Relaxed structures from a DFT study of a Si dangling bond (backed by three Si, a model of the Pb1 centre) near the interface of SiO2 on Si(001) (model 2)

They can include metastable forms and reference structures, such as a clean host or a free molecule. Learned potentials proposed many of the starting structures, and made any amorphous part.

A reaction's end (H7O85Si167, net moment 1 μB), relaxed in r2SCAN:
259
Lattice="12.1738 0 0 0 12.1738 0 0.0833 -0.0539 29.9199" pbc="T T T"
O 0.276 8.43 0.076
Si 9.176 6.99 0.179
H 11.939 10.898 0.213
H 1.121 8.658 0.487
Si 6.978 10.727 0.529
Si 4.12 5.281 0.674
O 7.961 7.949 0.697
Si 0.975 0.472 0.847
O 8.757 5.605 0.911
H 3.535 1.258 1.139
Si 10.088 2.999 1.06
O 3.903 6.837 1.069
Si 11.29 7.811 1.105
Si 4.925 1.775 1.231
Si 0.039 4.098 1.202
O 2.066 11.471 1.182
Si 10.927 11.513 1.208
Si 7.34 8.841 1.944
O 2.928 9.101 1.877
Si 6.154 0.053 2.212
Si 8.786 4.604 2.212
Si 1.179 2.382 2.309
Si 9.964 1.137 2.436
Si 4.76 3.783 2.37
Si 3.548 7.67 2.429
Si 12.085 6.061 2.46
Si 2.517 10.585 2.482
Si 10.972 9.627 2.55
Si 6.772 4.296 3.512
Si 5.6 8.015 3.511
Si 7.959 0.66 3.614
Si 4.372 11.499 3.629
Si 2.996 3.033 3.7
Si 1.816 6.673 3.716
Si 9.008 9.182 3.669
Si 10.298 5.461 3.82
Si 11.674 1.806 3.852
Si 0.64 10.237 3.855
Si 6.14 6.13 4.895
Si 3.692 1.173 4.983
Si 7.33 2.486 4.967
Si 4.956 9.721 5.031
Si 8.497 11.012 5.034
Si 10.988 3.647 5.146
Si 2.415 4.849 5.074
Si 9.643 7.339 5.061
Si 0.06 12.12 5.144
Si 1.236 8.432 5.176
Si 5.509 1.838 6.345
Si 4.312 5.487 6.323
Si 1.909 0.573 6.427
Si 9.124 3.035 6.418
Si 7.86 6.699 6.416
Si 11.512 7.889 6.438
Si 3.117 9.095 6.413
Si 6.715 10.372 6.422
Si 10.346 11.548 6.413
Si 0.628 4.267 6.486
Si 6.104 0.024 7.748
Si 4.897 3.66 7.722
Si 9.746 1.201 7.768
Si 1.262 2.403 7.781
Si 8.508 4.867 7.769
Si 12.149 6.086 7.819
Si 3.695 7.276 7.758
Si 7.291 8.534 7.775
Si 10.947 9.731 7.785
Si 2.494 10.924 7.78
Si 7.93 0.589 9.12
Si 11.592 1.782 9.125
Si 3.08 3.041 9.122
Si 6.699 4.247 9.134
Si 1.841 6.713 9.125
Si 5.477 7.922 9.143
Si 9.119 9.121 9.132
Si 0.63 10.334 9.119
Si 4.3 11.579 9.128
Si 10.326 5.46 9.158
Si 3.673 1.207 10.501
Si 7.296 2.39 10.478
Si 10.95 3.6 10.471
Si 2.45 4.875 10.464
Si 6.109 6.099 10.483
Si 9.733 7.316 10.496
Si 1.232 8.535 10.51
Si 4.879 9.762 10.499
Si 8.534 10.947 10.497
Si 12.201 12.135 10.516
Si 9.124 2.961 11.824
Si 0.608 4.25 11.795
Si 4.281 5.484 11.822
Si 1.864 0.567 11.881
Si 5.49 1.792 11.877
Si 7.918 6.73 11.86
Si 11.551 7.938 11.859
Si 3.05 9.187 11.871
Si 6.703 10.37 11.851
Si 10.37 11.504 11.878
Si 1.252 2.44 13.147
Si 8.505 4.824 13.101
Si 12.127 6.069 13.136
Si 3.693 7.336 13.146
Si 9.716 1.134 13.219
Si 4.906 3.658 13.183
Si 7.355 8.599 13.227
Si 10.983 9.72 13.329
Si 6.037 12.126 13.272
Si 2.433 10.944 13.354
Si 1.806 6.736 14.384
Si 11.602 1.793 14.459
Si 3.084 3.037 14.507
Si 6.744 4.265 14.536
Si 10.276 5.426 14.473
Si 5.52 7.958 14.518
Si 7.873 0.515 14.605
Si 9.139 9.163 14.713
Si 0.601 10.345 14.772
Si 4.269 11.498 14.757
Si 2.542 4.979 15.698
Si 10.971 3.598 15.785
Si 6.354 6.2 15.823
Si 7.398 2.44 15.859
Si 9.404 7.11 15.879
Si 12.148 0.14 16.026
Si 3.665 1.28 15.967
Si 1.16 8.346 15.976
Si 4.858 9.566 16.123
Si 8.486 10.981 16.165
O 7.869 6.65 16.442
Si 0.609 4.481 16.959
Si 4.221 6.028 17.038
Si 11.488 7.287 17.135
Si 5.563 1.981 17.204
Si 9.349 2.601 17.191
Si 10.098 0.271 17.257
Si 3.208 8.219 17.297
Si 1.793 0.904 17.35
O 12.125 5.853 17.61
Si 6.745 9.951 17.552
O 5.309 3.325 18.088
H 2.162 11.947 18.238
O 6.022 0.84 18.257
Si 1.451 2.99 18.517
O 11.336 8.093 18.531
O 9.13 3.376 18.647
Si 4.26 4.393 18.706
O 2.991 8.527 18.902
O 2.881 3.597 19.043
Si 6.013 11.6 19.028
O 9.878 10.155 19.192
O 8.831 7.825 19.414
Si 7.279 8.378 19.352
Si 10.47 11.646 19.414
O 6.244 7.114 19.498
Si 10.233 8.634 19.556
O 4.517 11.37 19.623
O 0.461 2.907 19.799
O 12.043 11.662 19.861
O 4.866 4.927 20.106
Si 8.889 3.208 20.245
O 7.048 11.692 20.276
O 7.877 1.978 20.495
Si 2.929 8.327 20.511
H 7.07 9.191 20.573
O 9.633 0.069 20.669
Si 5.369 6.359 20.657
O 2.308 0.019 20.802
Si 8.103 0.472 21.035
O 10.297 2.882 20.966
O 8.227 4.5 20.972
O 4.06 7.262 20.998
O 1.431 7.909 20.951
O 10.957 8.641 20.99
Si 3.64 11.271 20.975
Si 11.88 2.732 21.208
O 3.237 9.734 21.224
Si 0.733 12.083 21.18
Si 12.185 7.89 21.733
O 0.141 1.285 21.779
O 11.717 6.348 21.803
O 6.301 5.999 21.94
O 4.535 11.737 22.228
O 0.122 3.825 22.305
Si 7.328 4.787 22.305
O 0.636 10.945 22.296
H 7.916 0.366 22.484
O 6.571 3.414 22.747
Si 12.011 5.265 22.954
O 0.096 8.606 23.194
O 8.242 5.223 23.574
Si 12.19 10.186 23.563
O 1.157 5.763 23.716
Si 4.557 0.019 23.773
O 4.934 1.584 23.763
O 10.674 10.727 23.768
O 10.812 5.286 24.02
Si 6.097 2.639 24.093
O 3.096 11.911 24.411
Si 9.415 4.79 24.612
O 5.653 11.399 24.64
O 9.526 3.177 24.738
O 8.151 10.67 24.734
O 7.314 1.837 24.818
O 0.918 10.495 24.879
O 3.233 5.202 25.032
O 5.599 6.356 24.964
O 6.295 8.882 24.963
Si 9.682 11.09 24.995
O 5.497 3.745 25.095
O 9.653 0.533 25.205
Si 1.65 5.416 25.202
Si 6.689 10.4 25.345
Si 8.816 1.904 25.432
Si 4.743 5.096 25.51
Si 2.348 10.97 25.487
O 0.957 4.006 25.658
Si 6.021 7.606 25.897
O 3.264 9.69 25.867
O 9.184 5.479 26.062
O 1.295 6.663 26.168
O 10.218 10.159 26.196
O 2.925 2.431 26.448
O 0.451 1.552 26.806
Si 1.403 2.889 26.75
O 7.35 7.256 26.75
O 4.816 7.907 26.935
O 2.134 11.743 26.89
O 8.747 2.198 27.018
O 6.642 10.548 26.979
H 3.639 2.576 27.078
O 4.747 5.163 27.127
Si 8.28 6.045 27.277
Si 3.678 8.99 27.278
O 11.95 8.479 27.379
Si 11.076 9.852 27.522
Si 1.034 7.436 27.581
Si 0.866 0.212 27.654
O 7.327 4.825 27.787
O 11.951 11.203 27.754
O 2.376 8.298 27.944
O 5.452 2.922 28.087
O 1.268 3.595 28.183
Si 5.789 4.515 28.162
O 5.48 0.299 28.278
O 4.367 10.063 28.298
Si 5.787 10.866 28.349
O 9.279 0.131 28.515
Si 8.873 1.699 28.534
O 9.186 6.627 28.495
O 0.853 6.193 28.634
O 9.961 9.756 28.725
Si 5.866 1.676 29.05
O 1.218 0.701 29.166
O 7.461 1.803 29.309
Si 1.323 4.765 29.273
O 9.885 2.642 29.374
O 5.504 5.138 29.619
Si 9.331 11.04 29.573
O 2.881 4.795 29.768

A reaction's end (H7O85Si167, net moment 1 μB), relaxed in r2SCAN:
259
Lattice="12.1738 0 0 0 12.1738 0 0.0833 -0.0539 29.9199" pbc="T T T"
Si 8.99 6.891 0.234
Si 7.03 10.747 0.531
H 1.517 8.997 0.55
Si 4.093 5.266 0.671
O 7.781 7.902 0.652
Si 0.958 0.423 0.839
O 8.487 5.508 0.914
H 3.534 1.261 1.12
Si 10.056 3 1.096
O 3.842 6.819 1.066
Si 11.047 7.659 1.14
Si 4.922 1.77 1.223
Si 0.012 4.101 1.221
O 2.138 11.533 1.242
Si 10.935 11.636 1.244
Si 7.306 8.837 1.934
O 2.972 9.119 1.899
Si 6.15 0.052 2.212
Si 8.706 4.563 2.238
Si 1.127 2.351 2.299
Si 4.734 3.769 2.371
Si 3.537 7.659 2.437
Si 11.013 9.626 2.406
Si 9.926 1.13 2.475
Si 12.037 6.048 2.483
Si 2.539 10.597 2.521
Si 5.589 8.005 3.518
Si 7.934 0.651 3.636
Si 6.728 4.259 3.555
Si 9.053 9.169 3.59
Si 2.956 3.005 3.679
Si 1.784 6.675 3.711
Si 4.387 11.495 3.657
Si 10.249 5.443 3.826
Si 0.623 10.21 3.821
Si 11.641 1.808 3.874
Si 6.126 6.122 4.905
Si 3.676 1.166 4.987
Si 7.301 2.46 5
Si 9.637 7.344 5.04
Si 4.949 9.703 5.045
Si 8.495 10.972 5.004
Si 2.385 4.833 5.054
Si 0.038 12.096 5.123
Si 10.954 3.64 5.165
Si 1.214 8.428 5.175
Si 4.285 5.475 6.314
Si 1.886 0.552 6.416
Si 5.484 1.821 6.364
Si 9.102 3.019 6.438
Si 7.857 6.7 6.407
Si 11.494 7.878 6.438
Si 3.097 9.088 6.412
Si 6.72 10.348 6.417
Si 10.327 11.529 6.402
Si 0.606 4.262 6.484
Si 6.095 0 7.747
Si 4.878 3.655 7.723
Si 9.731 1.178 7.769
Si 1.243 2.39 7.77
Si 8.496 4.866 7.768
Si 12.138 6.08 7.821
Si 3.675 7.265 7.753
Si 7.283 8.52 7.781
Si 10.933 9.721 7.784
Si 2.478 10.915 7.78
Si 7.916 0.574 9.122
Si 11.579 1.768 9.121
Si 3.061 3.029 9.117
Si 6.685 4.245 9.132
Si 1.828 6.706 9.127
Si 5.462 7.91 9.139
Si 9.11 9.112 9.135
Si 0.616 10.325 9.119
Si 4.289 11.563 9.127
Si 10.315 5.453 9.159
Si 3.664 1.197 10.496
Si 7.285 2.384 10.472
Si 10.94 3.59 10.467
Si 2.437 4.865 10.461
Si 6.096 6.093 10.483
Si 9.726 7.308 10.498
Si 1.221 8.527 10.511
Si 4.866 9.749 10.499
Si 8.523 10.937 10.501
Si 12.191 12.126 10.516
Si 9.114 2.954 11.82
Si 0.597 4.241 11.793
Si 4.269 5.474 11.821
Si 1.856 0.559 11.88
Si 5.48 1.786 11.872
Si 7.908 6.723 11.858
Si 11.543 7.93 11.861
Si 3.039 9.178 11.872
Si 6.692 10.36 11.851
Si 10.36 11.496 11.878
Si 1.245 2.433 13.145
Si 8.498 4.818 13.098
Si 12.12 6.061 13.136
Si 3.683 7.327 13.146
Si 9.708 1.129 13.217
Si 4.899 3.651 13.181
Si 7.348 8.592 13.227
Si 10.977 9.714 13.33
Si 6.03 12.121 13.269
Si 2.426 10.938 13.355
Si 1.798 6.729 14.385
Si 11.594 1.789 14.458
Si 3.077 3.031 14.506
Si 6.737 4.261 14.532
Si 10.268 5.42 14.472
Si 5.513 7.951 14.516
Si 7.866 0.512 14.604
Si 9.133 9.157 14.711
Si 0.595 10.34 14.772
Si 4.263 11.495 14.756
Si 2.538 4.973 15.699
Si 10.967 3.594 15.786
Si 6.348 6.194 15.822
Si 7.395 2.439 15.856
Si 9.399 7.105 15.879
Si 12.144 0.137 16.025
Si 3.662 1.277 15.968
Si 1.156 8.341 15.976
Si 4.856 9.562 16.12
Si 8.484 10.977 16.162
O 7.864 6.645 16.442
Si 0.605 4.477 16.96
Si 4.218 6.023 17.037
Si 11.484 7.283 17.135
Si 5.562 1.983 17.202
Si 9.345 2.598 17.194
Si 10.094 0.269 17.256
Si 3.208 8.216 17.293
Si 1.789 0.902 17.35
Si 6.745 9.949 17.547
O 12.12 5.849 17.611
O 5.308 3.322 18.091
H 2.156 11.942 18.236
O 6.032 0.841 18.25
Si 1.452 2.99 18.519
O 11.334 8.09 18.531
O 9.129 3.369 18.653
Si 4.26 4.393 18.708
O 2.999 8.528 18.898
O 2.882 3.596 19.045
Si 6.019 11.601 19.02
O 9.883 10.159 19.194
Si 7.279 8.38 19.35
O 8.832 7.831 19.422
Si 10.472 11.651 19.414
O 6.249 7.112 19.492
Si 10.236 8.637 19.558
O 4.521 11.373 19.609
O 0.465 2.908 19.803
O 12.044 11.672 19.862
O 4.868 4.929 20.108
Si 8.896 3.21 20.253
O 7.052 11.695 20.271
O 7.878 1.985 20.512
Si 2.938 8.332 20.506
H 7.061 9.192 20.569
O 9.633 0.074 20.67
Si 5.376 6.361 20.655
O 2.316 0.029 20.79
O 1.44 7.913 20.947
Si 8.103 0.473 21.037
O 10.304 2.882 20.972
O 8.245 4.508 20.979
O 4.07 7.268 20.998
O 10.965 8.648 20.99
Si 3.646 11.278 20.961
Si 11.887 2.736 21.214
O 3.245 9.742 21.218
Si 0.743 12.091 21.175
Si 12.195 7.896 21.728
O 0.152 1.29 21.786
O 11.726 6.354 21.799
O 6.313 6.007 21.937
O 4.546 11.746 22.21
O 0.129 3.834 22.307
Si 7.348 4.804 22.311
O 0.66 10.948 22.288
H 7.915 0.356 22.485
O 6.598 3.432 22.765
Si 12.019 5.276 22.953
O 0.111 8.61 23.191
O 8.259 5.249 23.583
Si 12.224 10.19 23.56
O 4.971 1.59 23.746
O 1.159 5.784 23.723
Si 4.591 0.028 23.753
O 10.717 10.745 23.783
O 10.826 5.302 24.024
Si 6.12 2.65 24.102
O 3.129 11.954 24.406
Si 9.432 4.792 24.611
O 5.696 11.395 24.599
O 9.545 3.176 24.701
O 8.203 10.675 24.747
O 7.332 1.85 24.839
O 5.635 6.345 24.943
O 6.358 8.881 24.918
O 0.974 10.483 24.864
O 3.246 5.237 25.011
Si 9.729 11.106 25.013
O 5.488 3.741 25.102
O 9.682 0.549 25.217
Si 1.657 5.386 25.193
Si 6.728 10.403 25.321
Si 8.844 1.92 25.432
Si 4.751 5.107 25.499
Si 2.395 10.99 25.467
O 1.012 3.935 25.577
Si 6.089 7.603 25.849
O 3.362 9.738 25.82
O 9.213 5.435 26.084
O 1.248 6.557 26.235
O 10.289 10.189 26.216
O 2.914 2.434 26.659
O 7.414 7.248 26.7
Si 1.382 2.923 26.793
O 0.457 1.568 26.851
O 4.897 7.921 26.893
O 2.149 11.736 26.879
O 8.795 2.243 27.013
O 6.659 10.548 26.954
O 4.719 5.177 27.116
H 3.637 2.708 27.234
Si 3.762 9.004 27.213
Si 8.28 6.012 27.273
O 11.997 8.496 27.431
Si 1.075 7.445 27.586
Si 11.12 9.871 27.557
Si 0.908 0.227 27.671
O 7.286 4.813 27.747
O 2.447 8.295 27.816
O 12.001 11.212 27.826
O 5.408 2.931 28.093
O 1.101 3.78 28.122
Si 5.755 4.523 28.155
O 5.495 0.3 28.261
O 4.407 10.056 28.285
Si 5.828 10.872 28.338
O 9.282 0.155 28.488
Si 8.88 1.725 28.526
O 9.128 6.561 28.542
O 9.997 9.786 28.745
O 0.922 6.36 28.801
Si 5.858 1.681 29.038
O 1.309 0.696 29.174
O 7.453 1.83 29.272
Si 1.291 4.837 29.31
H 1.594 9.843 29.276
O 9.876 2.647 29.403
O 5.474 5.152 29.609
Si 9.403 11.094 29.573
O 2.865 4.74 29.756
O 0.986 9.369 29.855

A reaction's end (H7O85Si167, net moment 1 μB), relaxed in r2SCAN:
259
Lattice="12.1738 0 0 0 12.1738 0 0.0833 -0.0539 29.9199" pbc="T T T"
O 0.271 8.478 0.081
Si 9.177 7.011 0.176
H 1.128 8.664 0.489
Si 7.027 10.75 0.529
Si 4.096 5.271 0.668
O 7.957 7.974 0.674
Si 0.918 0.418 0.826
O 8.746 5.638 0.923
H 3.524 1.249 1.121
Si 10.053 3.013 1.087
O 3.868 6.826 1.066
Si 11.287 7.841 1.104
Si 4.911 1.771 1.22
Si 0.016 4.1 1.213
O 2.053 11.47 1.205
Si 10.904 11.636 1.269
Si 7.345 8.855 1.935
O 2.913 9.098 1.884
Si 6.145 0.056 2.208
Si 8.761 4.629 2.216
Si 1.125 2.347 2.296
Si 4.733 3.774 2.365
Si 3.536 7.665 2.428
Si 9.915 1.155 2.478
Si 12.072 6.077 2.456
Si 10.978 9.677 2.526
Si 2.506 10.58 2.498
Si 6.745 4.304 3.511
Si 5.594 8.02 3.5
Si 7.925 0.671 3.635
Si 4.365 11.496 3.63
Si 2.956 3.01 3.678
Si 1.803 6.674 3.72
Si 9.014 9.199 3.654
Si 10.286 5.476 3.822
Si 11.641 1.821 3.874
Si 0.631 10.242 3.869
Si 6.125 6.139 4.892
Si 3.678 1.171 4.978
Si 7.31 2.501 4.975
Si 4.949 9.718 5.029
Si 8.485 11.014 5.035
Si 2.397 4.837 5.062
Si 9.637 7.355 5.057
Si 10.977 3.667 5.16
Si 1.224 8.432 5.182
Si 0.046 12.13 5.151
Si 5.492 1.844 6.345
Si 4.295 5.485 6.315
Si 1.899 0.577 6.43
Si 9.111 3.046 6.422
Si 7.851 6.708 6.409
Si 11.5 7.893 6.444
Si 3.107 9.097 6.413
Si 6.705 10.37 6.423
Si 10.332 11.553 6.418
Si 0.619 4.275 6.494
Si 6.093 0.027 7.745
Si 4.884 3.665 7.722
Si 9.734 1.208 7.769
Si 1.252 2.408 7.784
Si 8.497 4.878 7.77
Si 12.141 6.093 7.826
Si 3.682 7.275 7.754
Si 7.281 8.536 7.778
Si 10.936 9.736 7.79
Si 2.484 10.927 7.781
Si 7.919 0.593 9.119
Si 11.583 1.785 9.126
Si 3.07 3.046 9.125
Si 6.688 4.253 9.134
Si 1.833 6.719 9.129
Si 5.466 7.921 9.141
Si 9.109 9.124 9.134
Si 0.622 10.338 9.121
Si 4.292 11.581 9.128
Si 10.316 5.465 9.161
Si 3.666 1.21 10.502
Si 7.287 2.394 10.477
Si 10.942 3.604 10.473
Si 2.442 4.879 10.467
Si 6.099 6.103 10.485
Si 9.726 7.32 10.499
Si 1.225 8.54 10.513
Si 4.87 9.763 10.498
Si 8.525 10.951 10.497
Si 12.193 12.139 10.517
Si 9.116 2.963 11.824
Si 0.6 4.253 11.797
Si 4.273 5.486 11.825
Si 1.857 0.57 11.883
Si 5.483 1.795 11.877
Si 7.91 6.732 11.861
Si 11.545 7.941 11.861
Si 3.043 9.19 11.873
Si 6.696 10.371 11.851
Si 10.362 11.506 11.878
Si 1.245 2.443 13.148
Si 8.499 4.827 13.102
Si 12.122 6.072 13.139
Si 3.686 7.339 13.148
Si 9.71 1.136 13.219
Si 4.9 3.66 13.185
Si 7.349 8.602 13.228
Si 10.977 9.723 13.33
Si 6.032 12.128 13.272
Si 2.428 10.947 13.356
Si 1.8 6.738 14.386
Si 11.596 1.794 14.46
Si 3.079 3.039 14.508
Si 6.739 4.267 14.537
Si 10.27 5.427 14.474
Si 5.515 7.959 14.519
Si 7.868 0.516 14.606
Si 9.134 9.164 14.713
Si 0.596 10.346 14.773
Si 4.265 11.5 14.758
Si 2.538 4.981 15.7
Si 10.967 3.599 15.786
Si 6.35 6.201 15.824
Si 7.395 2.442 15.86
Si 9.4 7.112 15.88
Si 12.144 0.142 16.026
Si 3.662 1.281 15.967
Si 1.156 8.348 15.979
Si 4.856 9.567 16.124
Si 8.483 10.982 16.166
O 7.865 6.652 16.444
Si 0.606 4.482 16.959
Si 4.218 6.028 17.04
Si 11.485 7.288 17.137
Si 5.56 1.982 17.204
Si 9.347 2.601 17.193
Si 10.095 0.271 17.26
Si 1.79 0.905 17.349
Si 3.207 8.22 17.299
O 12.12 5.853 17.61
Si 6.745 9.949 17.552
O 5.306 3.324 18.09
H 2.158 11.947 18.238
O 6.021 0.839 18.255
Si 1.45 2.99 18.517
O 11.335 8.092 18.534
O 9.129 3.376 18.649
Si 4.258 4.393 18.708
O 2.995 8.526 18.904
O 2.879 3.598 19.045
Si 6.013 11.599 19.025
O 9.877 10.154 19.195
O 8.831 7.826 19.421
Si 7.279 8.377 19.355
Si 10.47 11.645 19.418
O 6.248 7.111 19.5
Si 10.233 8.634 19.561
O 4.517 11.366 19.617
O 0.46 2.901 19.798
O 12.042 11.658 19.867
O 4.866 4.926 20.108
Si 8.891 3.206 20.247
O 7.048 11.691 20.275
O 7.875 1.978 20.496
Si 2.933 8.325 20.513
H 7.066 9.191 20.574
O 9.631 0.068 20.672
Si 5.373 6.356 20.66
O 2.311 0.018 20.8
Si 8.101 0.471 21.036
O 10.298 2.874 20.966
O 8.234 4.499 20.976
O 4.065 7.261 21.002
O 1.435 7.907 20.951
O 10.961 8.642 20.993
Si 3.644 11.27 20.971
Si 11.881 2.727 21.208
O 3.242 9.733 21.226
Si 0.737 12.08 21.182
Si 12.19 7.889 21.733
O 0.145 1.282 21.782
O 11.72 6.347 21.803
O 6.306 5.995 21.943
O 4.545 11.738 22.219
O 0.122 3.823 22.301
Si 7.337 4.786 22.31
O 0.649 10.944 22.302
H 7.912 0.364 22.484
O 6.584 3.411 22.754
Si 12.018 5.263 22.951
O 0.105 8.602 23.196
O 8.253 5.223 23.579
Si 12.21 10.181 23.57
O 1.169 5.757 23.709
Si 4.578 0.01 23.766
O 4.95 1.576 23.762
O 10.699 10.729 23.787
O 10.823 5.285 24.023
Si 6.11 2.633 24.097
O 3.122 11.896 24.411
Si 9.427 4.783 24.613
O 5.683 11.389 24.62
O 9.54 3.168 24.728
O 8.181 10.658 24.74
O 7.326 1.832 24.824
O 6.321 8.875 24.948
O 0.946 10.479 24.882
O 3.248 5.204 25.025
O 5.623 6.342 24.955
Si 9.706 11.089 25.014
O 5.505 3.735 25.1
O 9.665 0.532 25.223
Si 1.662 5.397 25.191
Si 6.713 10.392 25.336
Si 8.829 1.905 25.438
Si 4.756 5.091 25.507
Si 2.372 10.962 25.491
O 0.977 3.978 25.628
Si 6.054 7.596 25.879
O 3.289 9.687 25.884
O 9.2 5.454 26.072
O 1.287 6.625 26.174
O 10.246 10.167 26.221
O 2.933 2.434 26.497
O 7.386 7.253 26.728
O 0.459 1.543 26.805
Si 1.4 2.885 26.754
O 4.855 7.894 26.921
O 2.15 11.751 26.881
O 8.758 2.217 27.021
O 6.662 10.546 26.969
H 3.642 2.603 27.126
O 4.754 5.161 27.124
Si 8.297 6.04 27.279
Si 3.716 8.967 27.28
O 11.992 8.487 27.377
Si 11.114 9.854 27.54
Si 1.053 7.416 27.578
Si 0.889 0.214 27.662
O 7.331 4.836 27.803
O 11.973 11.209 27.797
O 2.426 8.231 27.927
O 5.463 2.921 28.087
O 1.212 3.617 28.167
Si 5.791 4.517 28.166
O 5.479 0.288 28.271
O 4.413 10.028 28.309
Si 5.818 10.86 28.347
O 9.308 0.142 28.493
Si 8.88 1.704 28.533
O 9.201 6.629 28.495
O 0.842 6.206 28.66
O 10.013 9.765 28.758
Si 5.866 1.666 29.043
H 1.915 10.272 29.094
O 1.246 0.718 29.167
O 7.462 1.776 29.302
Si 1.299 4.763 29.278
O 9.87 2.647 29.396
O 5.487 5.136 29.621
Si 9.404 11.077 29.575
O 2.864 4.772 29.757
